DFT results

a Ba1 Pd6 S6 Se2 Ti1(21$\bar{3}$1) slab [#148] was studied in r2SCAN meta-GGA (remark: perhaps lowered by a distortion), where its E$_{surf}$ equals 0.63 J m⁻².
Within r2SCAN meta-GGA, a Cu1 Ga2 Mn3(10$\bar{1}$3) slab [#164] is found to have an E$_{surf}$ of 1.34 J m⁻².
a Fe9 Ge4 Hf2 Si2(0001) slab [#166] was studied in r2SCAN meta-GGA, where its E$_{surf}$ equals 1.49 J m⁻².
Within r2SCAN meta-GGA, an epsilon1-tricopper germanide(201) slab is found to have an E$_{surf}$ of 1.06 J m⁻².
Within r²SCAN+rVV10, an Al1 Mg1 S5 Sc1 Zn1(01$\bar{1}$1) slab [#156] is found to have an E$_{surf}$ of 0.61 J m⁻².
Within r2SCAN meta-GGA, a P2 Pd1 Zn1(001) slab [#29] is found to have an E$_{surf}$ of 0.65 J m⁻².
a Fe1 Ni2 Pt2(211) slab [#83] was studied in r2SCAN meta-GGA, where its E$_{surf}$ equals 1.85 J m⁻².
a Fe3 Mn2(021) slab [#67] was studied in r2SCAN meta-GGA, where its E$_{surf}$ equals 2.07 J m⁻².
Within r2SCAN meta-GGA, a B3 Fe5(105) slab [#140] is found to have an E$_{surf}$ of 2.79 J m⁻².
Within r2SCAN meta-GGA, the (0001) surface of Ca4Y2Mn3Al9 [P-3m1] is found to have an E$_{surf}$ of 1.12 J m⁻².
The (12$\bar{3}$1) face of dilithium oxide (Li$_{2}$O) [#174] was studied in r2SCAN meta-GGA (remark: perhaps lowered by a distortion), where its E$_{surf}$ equals 0.79 J m⁻².
Within r2SCAN meta-GGA, a H5 Mn4 V1(001) slab [#87] is found to have an E$_{surf}$ of 1.29 J m⁻².
an Al1 B4 Co1 Cr4(111) slab [#25] was studied in r2SCAN meta-GGA, where its E$_{surf}$ equals 2.64 J m⁻².
Within r2SCAN meta-GGA, an Al1 Cr1 O2(01$\bar{1}$2) slab [#166] is found to have an E$_{surf}$ of 1.14 J m⁻².
Within DFT (PBEsol), a B3 Fe7(11$\bar{2}$0) slab [#186] is found to have an E$_{surf}$ of 3.11 J m⁻².
Within r2SCAN meta-GGA, a Cu1 Li1 N4 Ni2 Sr4(102) slab [#69] (NM calculation) is found to have an E$_{surf}$ of 1.02 J m⁻².
Within r2SCAN meta-GGA, a Ca2 O6 Re1 Ti1(110) slab [#14] is found to have an E$_{surf}$ of 1.47 J m⁻².
Within r²SCAN+rVV10, a Mn2 Sn1 Zn1(110) slab [#63] is found to have an E$_{surf}$ of 1.01 J m⁻².
Within r2SCAN meta-GGA, a Mn3 Nb2 V1(12$\bar{3}$2) slab [#166] is found to have an E$_{surf}$ of 2.52 J m⁻².
Within r2SCAN meta-GGA, a Ti1 U1(11$\bar{2}$0) slab [#191] is found to have an E$_{surf}$ of 2.02 J m⁻².
Within r²SCAN+rVV10, the (213) surface of Cu3AlTe4 [I-42m] is found to have an E$_{surf}$ of 0.55 J m⁻².
The (301) surface of VMn2C [Pnma] was studied in r2SCAN meta-GGA, where its E$_{surf}$ equals 2.64 J m⁻².
an O3 Sc1 Ti1(11$\bar{2}$3) slab [#148] was studied in r2SCAN meta-GGA, where its E$_{surf}$ equals 1.38 J m⁻².
Within r2SCAN meta-GGA, the (111) surface of MnCo3 [Fm-3m] is found to have an E$_{surf}$ of 2.38 J m⁻².